{"formula": "CaIn2S3O", "sg": "Cm", "xc": "PBEsol", "elastic Debye temperature [K]": 323.1}
{"formula": "Mg2ZrIn", "sg": "P4/mmm", "xc": "HSE06", "elastic Debye temperature [K]": 371.9}